Q: What does LAK on r2SCAN geometries give for a Ga atom (bonded to 5 O at 1.89 to 2.02 Å) in amorphous-phase Ga₂O₃ (defect-free, melt-quenched sample 6) (remark: such values missed their lab check; a learned potential made the glass)?
A: The quadrupole coupling C_Q of ⁷¹Ga is -17.4 MHz.

Task: estimate the r2SCAN on HSE06 geometries result for a titanium–lanthanum defect pair (Ti(Zr)–La(Zr)) in monoclinic zirconium oxide (charge -2, spin 1/2, about C1 symmetry, nucleus: Ti with 7 O at 1.92 to 2.66 Å, part of the defect and with the most spin) (remark: transition-metal guests' couplings missed their lab check; much of the isotropic part may be the PAW potential's error; the orbital term is left out, and may be large; in a test radical the isotropic part was over 25% off the all-electron value).
Answer: isotropic ⁴⁷Ti hyperfine coupling a 25.3 MHz